Calculated properties

Calculations on Cs2PbBrI3 in Immm, orthorhombic (-0.8% biaxial strain in the (001) plane) with MGGAC yield a computed band gap of 2.49 eV.
With optB88-vdW, we obtain for HfNbGaC in P-3m1, trigonal a N(E) within ~0.2 eV of EF of 0.298 states/eV per atom.